Calculated properties

Calculations on the reaction S(g) → S(surface) on Rh(111) slab, initially bare, with S surface coverage of 8.0 atoms per square nanometre (cell area 0.75 nm²) with rev-vdW-DF2//r²SCAN+rVV10 (remark: r2SCAN+rVV10 missed its lab check; r2SCAN+rVV10's magnetism here may be an artefact) yield a cumulative average reaction energy up to this coverage, starting from zero of -5.01 eV. With rev-vdW-DF2//r²SCAN+rVV10, we obtain for the reaction HF(g) → HF(surface, split or whole) on HF/hexagonal La2O3(0001) at 5.8 HF nm⁻², from the clean surface (cell area 1.20 nm²) (remark: not checked against measurements; a rebuilt layer, which a real surface needn't reach) a cumulative average reaction energy up to this coverage, starting from zero of -2.33 eV and an incremental reaction energy, averaged from 3.3 per nm² up to this coverage of -2.55 eV. With rev-vdW-DF2//r²SCAN+rVV10, we obtain for the reaction 1/2 O2(g) → O(surface) on bare ZrN(100) following oxygen adsorption, 7.2 × 10¹⁴ cm⁻² O added (cell area 0.84 nm²) (remark: not checked against measurements; a rebuilt layer, which a real surface needn't reach; the slab may be too thin) a cumulative average reaction energy up to this coverage, starting from zero of -3.99 eV and an incremental reaction energy, averaged from 4.8 per nm² up to this coverage of -4.13 eV. With HSE06//r²SCAN+rVV10, we obtain for the reaction O(surface) + 1/2 S2(g) → S(surface) + 1/2 O2(g) on S-exchanged, initially bare MgO(100) (0.7 O nm⁻² replaced) (cell area 1.41 nm²) (remark: not checked against measurements) a cumulative average reaction energy up to this coverage, starting from zero of 1.70 eV. Calculations on the reaction 1/2 H2(g) → H(surface) on (10-10)-oriented β-phase Si3N4, starting from a bare surface, with 1.5 adsorbed H per square nanometer (cell area 1.32 nm²) with r²SCAN+rVV10 (remark: not checked against measurements) yield a cumulative average reaction energy up to this coverage, starting from zero of -1.63 eV. With RPBE//r²SCAN+rVV10, we obtain for the reaction O(surface) + Br2(g) → 2 Br(surface) + 1/2 O2(g) on initially clean monoclinic WO3(001) with 1.8 O per nm² each replaced by 2 Br (cell area 1.08 nm²) (remark: not checked against measurements) a cumulative average reaction energy up to this coverage, starting from zero of 1.74 eV. With HSE06//r²SCAN+rVV10, we obtain for the reaction NH2(surface) + HBr(g) → Br(surface) + NH3(g) on GaN(0001) with 75% of the surface Ga atoms terminated by NH2 and 25% by NH3, after replacement of 1.0 NH2/nm² with Br (cell area 1.05 nm²) (remark: not checked against measurements; the polar slab has an unscreened field) a cumulative average reaction energy up to this coverage, starting from zero of -1.25 eV. With r²SCAN+rVV10, we obtain for the reaction 1/2 H2(g) → H(surface) on Ge(110), with one H on each top Ge atom, after adsorbing 4.4 H per nm² (1.36 nm² cell) (remark: this method missed its lab check on metals; a rebuilt layer, which a real surface needn't reach) a cumulative average reaction energy up to this coverage, starting from zero of 0.18 eV. With RPBE//r²SCAN+rVV10, we obtain for the reaction O(g) → O(surface) on (010)-oriented NiSi (Pnma axes, b shortest) with 3.5 oxygen atoms per square nanometer adsorbed on its previously bare surface (cell area 1.13 nm²) (remark: not checked against measurements; a rebuilt layer, which a real surface needn't reach; the starting surface has a lower form) a cumulative average reaction energy up to this coverage, starting from zero of -6.15 eV. Calculations on the reaction 1/2 F2(g) → F(surface) on Ag(100) slab, initially bare, with F surface coverage of 9.0 atoms per square nanometre (cell area 1.33 nm²) with RPBE//r²SCAN+rVV10 (remark: r2SCAN+rVV10 missed its lab check) yield a cumulative average reaction energy up to this coverage, starting from zero of -2.07 eV and an incremental reaction energy, averaged from 6.0 per nm² up to this coverage of -1.65 eV. Calculations on the reaction O(surface) + 2 HCl(g) → 2 Cl(surface) + H2O(g) on initially bare α-Al2O3(1-102), after replacing 4.1 O per nm² by 2 Cl each (1.22 nm² cell) with RPA@PBEsol//r²SCAN+rVV10 (remark: not checked against measurements; a rebuilt layer, which a real surface needn't reach) yield a cumulative average reaction energy up to this coverage, starting from zero of -0.99 eV. Calculations on the reaction O(surface) + 2 HF(g) → 2 F(surface) + H2O(g) on fluorinated anatase TiO2(001) with 4.7 terminal F/nm², after 2:1 F-for-O substitution at 0.8 O/nm² (cell area 1.28 nm²) with rev-vdW-DF2//r²SCAN+rVV10 (remark: not checked against measurements; a rebuilt layer, which a real surface needn't reach) yield a cumulative average reaction energy up to this coverage, starting from zero of -1.29 eV. With rev-vdW-DF2//r²SCAN+rVV10, we obtain for the reaction O(g) → O(surface) on O-covered buckled-dimer Si0.5Ge0.5(100)-p(2×2) (3.3 O per nm², starting from the bare surface) (cell area 1.23 nm²) (remark: r2SCAN+rVV10 missed its lab check on metals; a rebuilt layer, which a real surface needn't reach; one random arrangement of the alloy) a cumulative average reaction energy up to this coverage, starting from zero of -6.86 eV. Calculations on the reaction HCl(g) → Cl(surface) + 1/2 H2(g) on Pd(111) slab, initially bare, with Cl surface coverage of 3.8 atoms per square nanometre (cell area 0.79 nm²) with rev-vdW-DF2//r²SCAN+rVV10 (remark: r2SCAN+rVV10 missed its lab check; its electronic state is in doubt; r2SCAN+rVV10's magnetism here may be an artefact) yield a cumulative average reaction energy up to this coverage, starting from zero of -0.95 eV. With RPBE//r²SCAN+rVV10, we obtain for the reaction H(surface) + 1/2 I2(g) → I(surface) + 1/2 H2(g) on 4H-SiC(0001) with each top Si singly capped by H, 1.0 H per nm² of which are replaced by I (cell area 0.98 nm²) (remark: r2SCAN+rVV10 missed its lab check on metals; on the hexagonally stacked one of this polytype's two terraces) a cumulative average reaction energy up to this coverage, starting from zero of -0.44 eV. Calculations on the reaction HCl(g) → Cl(surface) + 1/2 H2(g) on bare In0.5Ga0.5As(110) following chlorine adsorption, 11.0 × 10¹⁴ cm⁻² Cl added (cell area 1.46 nm²) with RPBE//r²SCAN+rVV10 (remark: r2SCAN+rVV10 missed its lab check on metals; a rebuilt layer, which a real surface needn't reach; the alloy is an ordered stand-in) yield a cumulative average reaction energy up to this coverage, starting from zero of -0.38 eV. Calculations on the reaction O(surface) + H2S(g) → S(surface) + H2O(g) on initially bare α-quartz SiO2(0001), closed by siloxane bridges, after replacing 2.8 O per nm² by S (1.44 nm² cell) with rev-vdW-DF2//r²SCAN+rVV10 (remark: not checked against measurements) yield a cumulative average reaction energy up to this coverage, starting from zero of 1.27 eV and an incremental reaction energy, averaged from 1.4 per nm² up to this coverage of 0.99 eV. Calculations on the reaction HCl(g) → Cl(surface) + 1/2 H2(g) on initially bare InP(110), after adsorbing 2.7 Cl per nm² (1.47 nm² cell) with rev-vdW-DF2//r²SCAN+rVV10 (remark: r2SCAN+rVV10 missed its lab check on metals; a rebuilt layer, which a real surface needn't reach) yield a cumulative average reaction energy up to this coverage, starting from zero of -1.01 eV. With r²SCAN+rVV10, we obtain for the reaction 1/2 Br2(g) → Br(surface) on Mo(100) slab, initially bare, with Br surface coverage of 5.1 atoms per square nanometre (cell area 0.79 nm²) (remark: this method missed its lab check; r2SCAN+rVV10's magnetism here may be an artefact) a cumulative average reaction energy up to this coverage, starting from zero of -3.24 eV and an incremental reaction energy, averaged from 2.5 per nm² up to this coverage of -3.20 eV. Calculations on the reaction O(surface) + H2S(g) → S(surface) + H2O(g) on rearranged form of bare monoclinic ZrO2(001), after replacing 5.6 O per nm² by S (cell area 1.07 nm²) with rev-vdW-DF2//r²SCAN+rVV10 (remark: not checked against measurements; a rebuilt layer, which a real surface needn't reach) yield a cumulative average reaction energy up to this coverage, starting from zero of -0.02 eV and an incremental reaction energy, averaged from 2.8 per nm² up to this coverage of 0.15 eV. With r²SCAN+rVV10, we obtain for the reaction 1/2 S2(g) → S(surface) on bare TiN(100) following sulfur adsorption, 1.4 × 10¹⁴ cm⁻² S added (cell area 0.71 nm²) (remark: not checked against measurements; a rebuilt layer, which a real surface needn't reach) a cumulative average reaction energy up to this coverage, starting from zero of -1.77 eV. With RPBE//r²SCAN+rVV10, we obtain for the reaction H2O(g) → O(surface) + H2(g) on initially bare Au(111), after adsorbing 10.3 O per nm² (0.87 nm² cell) (remark: r2SCAN+rVV10 missed its lab check; a rebuilt layer, which a real surface needn't reach) a cumulative average reaction energy up to this coverage, starting from zero of 2.55 eV. With r²SCAN+rVV10, we obtain for the reaction HCl(g) → HCl(surface, split or whole) on diamond(100)-(2×1), with one H on each dimer atom, after adsorbing 1.0 HCl per nm² (1.01 nm² cell) (remark: this method missed its lab check on metals; a rebuilt layer, which a real surface needn't reach) a cumulative average reaction energy up to this coverage, starting from zero of 0.91 eV. Calculations on the reaction HBr(g) → HBr(surface, split or whole) on surface formed by adsorbing HBr on bare rutile SnO2(110) at an areal density of 0.8 nm⁻² (cell area 1.29 nm²) with HSE06//r²SCAN+rVV10 (remark: not checked against measurements; sensitive to the slab's thickness) yield a cumulative average reaction energy up to this coverage, starting from zero of -2.28 eV.